amorphous In-Ga-Zn oxide (In:Ga:Zn = 2:2:1), O atom (bonded to 2 In and 2 Ga at 1.89 to 2.47 Å), defect-free, quenched sample 4 by r2SCAN with semicore states (remark: such values missed their lab check; a learned potential made the glass) => ¹⁷O C_Q 3.07 MHz
a-InGaZnO₄ (cooling rate 270 K/ps), O atom (bonded to 2 In and 3 Zn; to 1 In and 3 Zn without the defect; 1.83 Å from the defect) at interstitial H (charge -1; as a hydroxyl; nearest metals Zn at 2.2 Å, Zn at 2.3 Å, In at 2.5 Å, In at 2.6 Å and In at 2.7 Å) by LAK on r2SCAN geometries (remark: such values missed their lab check; a learned potential made the glass; metals trap two of the electrons, and in HSE06 such forms are almost never as stable as charge +1; includes a lasting rearrangement of the glass) => ¹⁷O C_Q -2.44 MHz
amorphous Ga-Zn oxide (Ga:Zn = 1:2), O atom (bonded to 1 Ga and 2 Zn; to 1 Ga and 3 Zn without the defect; 2.82 Å from the defect) at interstitial H (charge -1; as H on metal; nearest metals Ga at 1.5 Å, Zn at 2.2 Å, Zn at 2.3 Å, Zn at 2.9 Å and Zn at 3.4 Å) by LAK on r2SCAN geometries (remark: such values missed their lab check; a learned potential made the glass; usually not the lowest form at this charge) => ¹⁷O C_Q 4.30 MHz
amorphous In-Ga-Zn oxide (In:Ga:Zn = 2:1:1), O atom (neighbours Zn at 1.89 Å (which has 4 O), Zn at 1.96 Å (4 O), In at 2.09 Å (5 O), Zn at 2.19 Å (5 O); 2.5 Å from the defect) at an O vacancy (charge +2; the missing O was bonded to 3 In and 1 Zn; nearest metals In at 2.1 Å, In at 2.4 Å, Zn at 2.5 Å, In at 2.8 Å and Zn at 3.1 Å) by r2SCAN (remark: such values missed their lab check; a learned potential made the glass; includes a lasting rearrangement of the glass) => ¹⁷O C_Q 2.85 MHz, η (EFG) 0.65
a-InGaZnO (In:Ga:Zn = 1:1:2), O atom (bonded to 4 In; 3.52 Å from the defect) at an O vacancy holding one H (charge +1; as H on metal; the missing O was bonded to 2 In and 2 Zn; nearest metals Zn at 1.9 Å, In at 2.1 Å, In at 2.5 Å, Zn at 3.0 Å and Ga at 3.4 Å) by LAK on r2SCAN geometries (remark: such values missed their lab check; a learned potential made the glass) => ¹⁷O C_Q -1.89 MHz
a-InGaZnO (In:Ga:Zn = 1:3:6), O atom (bonded to 1 Ga and 3 Zn; 3.28 Å from the defect) at an O vacancy holding one H (charge +1; as H on metal; the missing O was bonded to 1 Ga and 3 Zn; nearest metals Zn at 1.7 Å, Zn at 1.9 Å, Zn at 2.2 Å, Ga at 2.9 Å and Zn at 2.9 Å) by LAK on r2SCAN geometries (remark: such values missed their lab check; a learned potential made the glass) => ¹⁷O C_Q -2.77 MHz
amorphous Ga-Zn oxide (Ga:Zn = 1:1), O atom (bonded to 1 Ga and 2 Zn; 3.45 Å from the defect) at an O vacancy holding one H (charge +1; as H on metal; the missing O was bonded to 2 Ga and 2 Zn; nearest metals Ga at 1.8 Å, Zn at 2.0 Å, Ga at 2.5 Å, Zn at 2.7 Å and Zn at 2.9 Å) by r2SCAN (remark: such values missed their lab check; a learned potential made the glass) => ¹⁷O C_Q 4.78 MHz, η (EFG) 0.27
a-InGaZnO (In:Ga:Zn = 2:3:1), O atom (bonded to 3 Ga; 2.63 Å from the defect) at an O vacancy holding two H (charge 0; as two H on metals; the missing O was bonded to 1 In and 2 Ga; nearest metals Ga at 1.8 Å, In at 2.1 Å, Ga at 2.5 Å, Zn at 3.3 Å and Ga at 3.4 Å) by LAK on r2SCAN geometries (remark: such values missed their lab check; a learned potential made the glass) => ¹⁷O C_Q 3.98 MHz
a-InGaZnO (In:Ga:Zn = 3:1:2), O atom (bonded to 2 In and 2 Zn at 2.00 to 2.16 Å), defect-free, quenched sample 1 by LAK on r2SCAN geometries (remark: such values missed their lab check; a learned potential made the glass) => ¹⁷O C_Q -1.03 MHz
a-InGaZnO (In:Ga:Zn = 2:1:3), O atom (bonded to 3 In and 1 Zn; 2.45 Å from the defect) at an O vacancy holding one H (charge -1; as H on metal; the missing O was bonded to 1 In and 2 Zn; nearest metals Zn at 1.9 Å, Zn at 2.2 Å, In at 2.4 Å, In at 2.8 Å and Zn at 3.1 Å) by LAK on r2SCAN geometries (remark: such values missed their lab check; a learned potential made the glass; it may ionize in a larger cell; metals trap two of the electrons, and in HSE06 such forms are almost never as stable as charge +1) => ¹⁷O C_Q 2.82 MHz
a-InGaZnO (In:Ga:Zn = 4:2:3), O atom (bonded to 3 In; 3.93 Å from the defect) at an O vacancy holding one H (charge +1; as H on metal; the missing O was bonded to 1 In, 1 Ga and 2 Zn; nearest metals Zn at 1.9 Å, Zn at 2.0 Å, Ga at 2.9 Å, Ga at 3.0 Å and In at 3.7 Å) by HSE06 on r2SCAN geometries (remark: such values missed their lab check; a learned potential made the glass; includes a lasting rearrangement of the glass) => ¹⁷O C_Q 6.35 MHz
amorphous In-Ga-O with In:Ga = 1:2, O atom (bonded to 2 In and 1 Ga; 2.41 Å from the defect) at interstitial H (charge -1; as a hydroxyl; nearest metals Ga at 2.4 Å, In at 2.5 Å, In at 2.8 Å, Ga at 2.9 Å and Ga at 3.0 Å) by r2SCAN (remark: such values missed their lab check; a learned potential made the glass; it may ionize in a larger cell; metals trap two of the electrons, and in HSE06 such forms are almost never as stable as charge +1) => ¹⁷O C_Q 5.26 MHz, η (EFG) 0.31
amorphous Ga-Zn-O with Ga:Zn = 2:1, O atom (bonded to 2 Ga and 1 Zn at 1.81 to 2.00 Å), defect-free, quenched sample 2 by HSE06 on r2SCAN geometries (remark: such values missed their lab check; a learned potential made the glass; the sign means little, as η is near 1) => ¹⁷O C_Q -3.45 MHz
amorphous Ga-Zn-O with Ga:Zn = 1:5, O atom (bonded to 4 Zn; 2.83 Å from the defect) at an O vacancy holding one H (charge -1; as H on metal; the missing O was bonded to 4 Zn; nearest metals Zn at 1.8 Å, Zn at 1.8 Å, Zn at 2.2 Å, Zn at 2.7 Å and Zn at 3.3 Å) by LAK on r2SCAN geometries (remark: such values missed their lab check; a learned potential made the glass; metals trap two of the electrons, and in HSE06 such forms are almost never as stable as charge +1; the sign means little, as η is near 1) => ¹⁷O C_Q -2.04 MHz
amorphous In-Ga-Zn oxide (In:Ga:Zn = 2:1:2), O atom (bonded to 2 In and 2 Zn at 1.94 to 2.23 Å), defect-free, quenched sample 4 by r2SCAN (remark: such values missed their lab check; a learned potential made the glass) => ¹⁷O C_Q 1.65 MHz, η (EFG) 0.42
amorphous In-Zn oxide (In:Zn = 1:3), O atom (bonded to 4 Zn; 3.26 Å from the defect) at an O vacancy (charge 0; the missing O was bonded to 1 In and 3 Zn; nearest metals Zn at 1.8 Å, Zn at 1.8 Å, Zn at 1.8 Å, In at 2.2 Å and Zn at 3.1 Å) by HSE06 on r2SCAN geometries (remark: such values missed their lab check; a learned potential made the glass; includes a lasting rearrangement of the glass) => ¹⁷O C_Q -2.32 MHz
amorphous In-Zn oxide (In:Zn = 1:5), O atom (bonded to 1 In and 3 Zn; 3.35 Å from the defect) at an O vacancy (charge +2; the missing O was bonded to 4 Zn; nearest metals Zn at 1.9 Å, Zn at 2.3 Å, Zn at 2.3 Å, Zn at 2.6 Å and Zn at 3.1 Å) by r2SCAN (remark: such values missed their lab check; a learned potential made the glass) => ¹⁷O C_Q 2.18 MHz, η (EFG) 0.36